First-principles data

formula	symmetry	functional	L* value	a* value	b* (CIELAB color)	chroma in the CIE L*a*b* colour space
WPd<sub>2</sub>Au	P4/mmm	r2SCAN	78	7	-1	7
BaZn<sub>2</sub>Al<sub>6</sub>	P4/mmm	r2SCAN	91	0.00	-1	1